{"compound": "c-In2O3", "system": "complex of a substitutional Mg impurity at the In site and a missing O atom, In site with O coordination number 6 and average bond distance 2.19 Å, supercell moment 1 μB for charge +2, 0 μB for charge +1, metastable atomic arrangement for charge +1", "method": "HISS", "configuration-coordinate difference ΔQ between the q = +2 and q = +1 equilibrium geometries [amu^½ Å]": 3.25, "peak atomic displacement for the +2/+1 charge-state pair [angstrom]": 0.31}
{"compound": "gaseous Hf(NHMe)(NMe2)3⁻", "system": "doublet, anion of: tris(dimethylamido)(methylamido)hafnium", "method": "ωB97X-D3(BJ)", "remark": "the ion is at best metastable", "min. Hf-N distance (centre to ligand) [angstrom]": 2.095, "longest center-to-ligand Hf–N distance [angstrom]": 2.130, "narrowest N–Hf–N angle [deg]": 95, "maximum bond angle θ(N-Hf-N) [deg]": 159}
{"compound": "rutile GeO2 (P42/mnm) doped with W on 4.17% of the Ge sites (1.5×10²¹ cm⁻³)", "system": "periodic array of neutral dopants, undoped r2SCAN lattice, site symmetry mmm, no SOC", "method": "r2SCAN", "remark": "the same calculation in HSE06 missed its lab check; another form is close in energy, and other methods may prefer it; dopant states pin the Fermi level, so the carrier count is an estimate", "optical effective mass along the c axis (undoped host, rigid bands, same electron concentration) [m_e]": 0.249, "m*_opt ⊥ c (undoped host, rigid bands, same n) [m_e]": 0.315}
{"compound": "zircon-type ZrSiO4", "system": "complex of a substitutional F impurity at the O site and a substitutional N impurity at the O site, charge -1, spin 1/2, about Cs symmetry, nucleus: Si with 4 O at 1.61 to 1.63 Å, 3.67 Å from the atom with the most spin, mean of 2 alike", "method": "PBEsol on HSE06 geometries", "remark": "this charge is never the stable one; the isotropic part lacks core polarization", "isotropic part of the ²⁹Si hyperfine tensor [MHz]": -0.63, "anisotropic HF interaction constant b for ²⁹Si (defined by A∥ = a + 2b) [MHz]": -0.73}
{"compound": "a-InGaZnO (In:Ga:Zn = 3:2:1)", "system": "In atom (bonded to 6 O; 3.43 Å from the defect) at interstitial H (charge +1; as a hydroxyl; nearest metals Ga at 2.5 Å, In at 2.6 Å, Ga at 2.6 Å, In at 2.7 Å and In at 2.8 Å)", "method": "LAK on r2SCAN geometries", "remark": "such values missed their lab check, which had only other elements; a learned potential made the glass", "¹¹⁵In NMR quadrupolar coupling parameter C_Q [MHz]": 224}
{"compound": "cubic Si", "space_group": "Fd-3m", "system": "interstitial B at the Frank partial of vacancy type, Burgers vector 1/3⟨111⟩, line along ⟨110⟩, fault plane (111), core structure: 5/7 ring, with every atom fourfold, one defect per 15.4 Å of line", "method": "HSE06 on r2SCAN geometries", "remark": "the same calculation in r2SCAN missed its lab check", "binding energy to the dislocation (positive = attractive) at a Fermi level 0.17 eV above the VBM [eV]": 1.87, "binding energy to the dislocation (positive = attractive) at a Fermi level 0.92 eV above the VBM [eV]": 2.88}
{"compound": "AlN", "system": "substitutional Re impurity at the Al site, charge +3, spin 1/2, about Cs symmetry, nucleus: Al with 4 N at 1.84 to 2.06 Å, 3.12 Å from the atom with the most spin, mean of 2 alike", "method": "r2SCAN on HSE06 geometries", "remark": "the isotropic part lacks core polarization", "a_iso(²⁷Al) [MHz]": 7.62, "²⁷Al anisotropic hyperfine constant b (A∥ = a + 2b) [MHz]": 0.83}
{"compound": "the reaction N2O* → N2* + O* on Mo(110) precovered with 1.8 CH2CHCHCH2 per nm²", "system": "1.12 nm² cell", "method": "r2SCAN+rVV10//rev-vdW-DF2", "remark": "not checked against measurements; the layer rearranges into a higher form than its reference, and a lower one may exist; an adsorbed state may be short-lived; it may split as it lands; the layer has a lower arrangement that the search missed", "ΔE_rxn (species adsorbed separately) [eV]": -3.68}
{"compound": "the transition state in the aqueous cleavage of the Zn-Se bond of Zn(OH)(H2O)2-SeH (a cluster model of ZnSe) by OH⁻", "system": "3 further explicit waters, etchant at 1 mol/L, hydrolysis; at this point: Zn-O forms and Zn-Se breaks", "method": "ωB97M-V/SMD//B3LYP-D4", "Zn-Se WBO (bond to leaving group)": 0.04, "charge of the central Zn in Knizia's intrinsic atomic orbital scheme [e]": 1.52, "leaving-selenium IAO charge [e]": -0.92, "bond order (Wiberg) of the nascent Zn–O bond": 0.10}
{"compound": "sapphire (Al2O3)", "system": "complex of a substitutional Ga impurity at the Al site and a missing O atom, total spin moment of 0 μB in the 0 charge state and 1 μB in the -1 charge state", "method": "HISS", "remark": "such values missed their lab check", "relaxation energy in charge state 0, from the equilibrium geometry of charge state -1 [eV]": 1.77, "Huang–Rhys factor S for relaxation in charge state 0 from the geometry of charge state -1": 41, "effective phonon energy at charge 0, 0/-1 configuration coordinate [meV]": 37, "relaxation energy in charge state -1, from the equilibrium geometry of charge state 0 [eV]": 1.64, "Huang–Rhys factor S for relaxation in charge state -1 from the geometry of charge state 0": 39, "effective phonon energy at charge -1, 0/-1 configuration coordinate [meV]": 35}
{"compound": "bare (010) surface of β-Ga2O3", "system": "etch step *GaCl2 + HCl(g) → *GaCl2-Cl + H (on 1 O), where Cl is shared with Ga (HCl splitting its H-Cl bond; once the site has reacted with 2 HCl), cell area 1.37 nm²", "method": "HSE06-D3(BJ)//r2SCAN+rVV10", "remark": "the surface is metastable, as it has a lower form", "theoretical electronic band gap of the thin slab prior to the step, with surface states included [eV]": 3.08, "slab valence band maximum (VBM) including surface states, relative to vacuum, before reaction [eV]": -7.32, "energy of the lowest unoccupied state of the initial slab, referenced to vacuum [eV]": -4.24}
{"compound": "an N dangling bond (backed by two Si and one Ga) with added F near the interface of Si3N4 on the polar faces of Al0.25Ga0.75N", "system": "1.1 Å into the amorphous Si3N4 from interface 1, the metal face, (0001), of Al0.25Ga0.75N against Si3N4", "method": "TASK", "remark": "one site in one model; shallow levels aren't counted; a lower structure may be missing; the passivant doesn't stay bonded at the defect; the defect moves or rebonds away from this site; the carrier is trapped on other atoms nearby", "preferred charge state in the p-type limit (Fermi level at the Al0.25Ga0.75N VBM) [e]": 1, "stable defect charge state at E_F = E_C of Al0.25Ga0.75N [e]": -2}
{"compound": "SiI2OC(CH3)(CHC(CH3)(O)) adsorbed on Co/Si-terminated CoSi2(110)", "method": "rev-vdW-DF2", "q_ads (Bader) [e]": -1.44, "ΔΦ (after minus before adsorption) at one adsorbate per 1.62 nm² [eV]": -0.15, "ω_max of the adsorbate (harmonic) [cm-1]": 3045}
{"compound": "hydroxylated monoclinic ZrO2(-111) slab with 2.3 terminal OH, 2.3 bridging OH and 2.3 H2O per nm² of surface", "system": "etch step *Zr + *OH + HF(g) + NH3(g) → *Zr-F + H2O(g) + NH3(g) (HF turning OH into H2O, with NH3 as the proton's relay), cell area 1.33 nm²", "method": "r2SCAN+rVV10", "remark": "the saddle covers only a later part of the step", "Zr-F distance at the transition state (a bond that the reaction forms) [Å]": 2.04, "N-H distance at the transition state (a bond that the reaction forms) [Å]": 1.04, "O-H distance at the transition state (a bond that the reaction forms) [Å]": 1.18, "scissile F–H bond length in the transition structure [angstrom]": 1.69, "scissile N–H bond length in the transition structure [angstrom]": 1.33, "scissile O–Zr bond length in the transition structure [angstrom]": 2.26}
{"compound": "HfO2", "system": "PKA on the O sublattice, P2₁/c baddeleyite, a < b < c, β = 99°, CN = 3 (Hf), 192-atom box at 0 K, primary knock-on aimed ~3° off [-100], 59° from any bond direction, straight-line track 1.0 Å from the Hf atom lying 3.4 Å ahead, E_PKA = 42.8 eV, single trajectory", "method": "RPBE on r2SCAN geometries", "remark": "not checked against measurements; the pseudopotentials are a few % off in the closest collision", "excess potential energy ΔE_pot over the pristine lattice at the trajectory's highest-energy snapshot [eV]": 33.76}
{"compound": "N at the coincidence interface of Mo(110) with β-Si3N4(0001)", "system": "one solute atom per 1.05 nm², matched at 15:2 surface cells, rotated by 19.5°, Si3N4 strained by 3.6% and 1.5%", "method": "r2SCAN", "remark": "not checked against measurements; an idealized interface, with no sites tried inside the Si3N4; the fracture surfaces are metastable; may not be fully relaxed; the parted face has a broken bond, near which the guest sits; includes a transfer of charge that parted faces wouldn't have", "free-surface segregation energy from an interstitial site in bulk Mo (negative if bound), solute on the Si3N4 fracture surface [eV]": -0.90}
{"compound": "InGaZnO4", "space_group": "P2/m", "system": "N on O's site next to Zn on Ga's site, with its cations ordered, on the O site with 2 Ga + 2 Zn neighbours at a mean 1.99 Å, net spin 2 μB at charge 0 and 1 μB at charge -1, in a metastable form at charge -1", "method": "DD-r2SCAN + one-dimensional multiphonon theory with HSE06 coupling", "remark": "one charge is never the lowest (negative U); the pair isn't bound at some charges; other routes probably dominate; depends on where the coupling is taken; such values missed their lab check badly, and real capture can be far faster", "electron capture cross-section σ_n at 300 K via direct multiphonon emission, defect charge q = 0 before capture [cm²]": 8.1e-22}
{"compound": "hafnon (HfSiO4)", "system": "substitutional Ni impurity at the Hf site, charge -2, spin 1, about C2v symmetry, nucleus: Si with 4 O at 1.61 to 1.64 Å, 3.45 Å from the atom with the most spin, mean of 2 alike", "method": "DD-PBE0 on HSE06 geometries", "remark": "the isotropic part lacks core polarization", "isotropic part of the ²⁹Si hyperfine tensor [MHz]": -2.88, "anisotropic HF interaction constant b for ²⁹Si (defined by A∥ = a + 2b) [MHz]": -0.54}
{"compound": "formation of 2 NH2* from N2H4* on Ru(0001) at a precoverage of 2.9 PF3 nm⁻²", "system": "supercell area of 1.02 nm²", "method": "harmonic transition-state theory on r2SCAN+rVV10//rev-vdW-DF2", "remark": "the same calculation in rev-vdW-DF2 missed its lab check on clean surfaces' barriers; any barrier to entering the layer is left out", "log10 of the reactive sticking coefficient at 300 °C, neglecting site blocking by the layer": 0.0}
{"compound": "β-Si3N4(0001) (clean, reconstructed surface)", "system": "one impact of a neutral 35 eV Ar atom, incidence: normal, impact parameters: 1.78 Å (N, 0.8 Å deep) and 0.46 Å (Si, 1.9 Å deep), slab temperature: 0 K, depth origin: topmost host atom, positive downward", "method": "r2SCAN molecular dynamics", "remark": "one trajectory, not a mean", "potential energy change at 1 fs [eV]": -0.03, "potential energy change at 6 fs [eV]": 0.11, "potential energy change at 11 fs [eV]": 1.03, "potential energy change at 16.2 fs [eV]": 4.35, "potential energy change at 21.9 fs [eV]": 14.34, "potential energy change at 24.9 fs [eV]": 19.06}
{"compound": "an N vacancy with added 2 H near the interface of pseudomorphic Al0.25Ga0.75N on GaN(0001)", "system": "1.0 Å into the Al0.25Ga0.75N from interface 1, the Ga face, (0001), of GaN against Al0.25Ga0.75N", "method": "r2SCAN", "remark": "one site in one model; not checked against measurements", "E_b relative to 2 isolated H atoms (E_b > 0 if bound), E_F at midgap of GaN [eV]": 4.32, "binding energy relative to 2 free H atoms (positive if bound), Fermi level at the CBM of GaN [eV]": 4.32}
{"compound": "cubic rocksalt (B1) ZnO doped with gallium on 12.5% of the cation sites, charge-balanced by vacancies on 6.25% of the cation sites", "system": "fully relaxed, single Zn39Ga6O48 SQS", "method": "r2SCAN+rVV10", "average Bader charge of Zn [e]": 1.34, "average Bader charge of Ga [e]": 1.97, "average Bader charge of O [e]": -1.33}
{"compound": "O vacancy near the interface of Al-doped HfO2/SiO2 on Si(001)", "system": "2.3 Å into the amorphous SiO2 from interface 2, the first interface of SiO2 with HfO2, total charge 0, reaction: Si-Si + H2 → Si-H + H-Si", "method": "r2SCAN", "remark": "one path at one site in one model; not checked against measurements", "forward reaction barrier [eV]": 1.82, "activation energy of the reverse reaction [eV]": 2.74, "reaction energy [eV]": -0.91}
{"compound": "Cu_Si in ZrSi2(021) (Si termination, depth 0.4 Å)", "system": "axes c < a < b, Cu relaxes off the site", "method": "rev-vdW-DF2", "shortest Cu–Zr distance [angstrom]": 2.91}
{"compound": "monolayer hexagonal BN (h-BN), freestanding", "system": "recoil ejection of N from the surface, θ = 50° from the outward normal, φ random over open azimuths, highest atom N with 3 N-B surface bonds, E_R = 21.58 eV, 4.06 nm² cell, T = 0 K, one trajectory", "method": "r2SCAN molecular dynamics", "spin moment inside the atomic spheres of the nitrogen at 5.01 fs [μ_B]": 0.00, "spin moment inside the atomic spheres of the nitrogen at 9.82 fs [μ_B]": 0.31, "spin moment inside the atomic spheres of the nitrogen at 14.78 fs [μ_B]": 0.94, "spin moment inside the atomic spheres of the nitrogen at 20.58 fs [μ_B]": 1.09, "spin moment inside the atomic spheres of the nitrogen at 27.78 fs [μ_B]": 1.32, "spin moment inside the atomic spheres of the nitrogen at 37.45 fs [μ_B]": 1.62}
{"compound": "Sb-doped 2H-MoS2 (P63/mmc) with 2.08% of S sites substituted (7.7×10²⁰ cm⁻³)", "system": "non-SOC calculation, bulk layered phase, ordered array of charge-neutral dopants, undoped lattice constants from r2SCAN+rVV10", "method": "TASK on r2SCAN+rVV10 geometries", "remark": "not checked against measurements", "Fermi energy measured down from the top of the valence band in the dopant-free host with as many holes and a uniform neutralizing background [eV]": 0.399}
{"compound": "Zn(C2H5)2 adsorbed on Rh(111) precovered with 1.9 acac per nm²", "system": "1.57 nm² cell, acac: acetylacetonate", "method": "RPBE//rev-vdW-DF2", "remark": "the same calculation in rev-vdW-DF2 missed its lab check on clean surfaces; an adsorbed state may be short-lived; only a state on top of the layer, and a chemisorbed one may have been missed; it may split as it lands", "ΔE_ads (negative for stable adsorption) [eV]": 0.34}
{"compound": "HfF3(C2H4)⁺ formation from gas-phase HfF4(C2H4) (e⁻ + HfF4(C2H4) → HfF3(C2H4)⁺ + F + 2e⁻)", "method": "CCSD(T)//ωB97X-D3(BJ)", "remark": "not checked against measurements", "thermodynamic threshold (T = 0 K) [eV]": 13.28}
{"compound": "a-InGaZnO (In:Ga:Zn = 1:3:6)", "system": "O atom (bonded to 1 Ga and 2 Zn; 3.49 Å from the defect) at an O vacancy holding two H (charge 0; as two H on metals; the missing O was bonded to 1 Ga and 3 Zn; nearest metals Ga at 1.6 Å, Zn at 2.1 Å, Zn at 2.2 Å, Zn at 2.7 Å and Zn at 3.4 Å)", "method": "r2SCAN", "remark": "not checked against measurements; a learned potential made the glass; with the core hole its sign may differ", "initial-state O 1s core-level binding energy shift relative to the O average in the defect-free film [eV]": -0.25, "initial-state oxygen 1s core-electron binding energy minus that of the same atom without the defect [eV]": -0.03}
{"compound": "*CH3CO → *CH2CO + *H on the Al/Ru-terminated RuAl(110) facet", "method": "optB88-vdW//rev-vdW-DF2", "remark": "the same calculation in rev-vdW-DF2 missed its lab check", "activation energy (E_a) relative to the adsorbed reactant state [eV]": 0.59}
{"compound": "V_C near the SiO2/4H-SiC(11-20) interface", "system": "in 4H-SiC, 0.7 Å from interface 1, site coordinated by 4 Si", "method": "r2SCAN", "remark": "one site in one model; includes a wider rearrangement of the stack; not converged with the cell's size; the same calculation in HSE06 missed its lab check", "+2/+1 CTL referenced to the 4H-SiC VBM [eV]": 0.73}
{"compound": "cubic MgZn7Se8", "space_group": "F-43m", "system": "substitutional Re impurity at the Zn site, ordered alloy, Wyckoff position 4b coordinated by 4 Se atoms at 2.47 Å on average, with Re and Zn chemical potentials of 0 and 0 eV referenced to the pure elements", "method": "r2SCAN with HSE06 band edges", "remark": "the defect may not keep this charge in a larger cell; an unsure finite-size correction; not checked against measurements", "formation energy in the +4 charge state with the Fermi level at the valence band maximum [eV]": 2.91}